DFT results

We ran vdW-DF2 on Sc2Si3 (Fdd2) (remark: doubtful: it includes the strain energy of another functional's geometry) and found that its ΔH_f is -0.32 eV per atom.

We ran WC on Y2HfTiN2O4 (C2) and found that its ΔH_f is -3.08 eV per atom.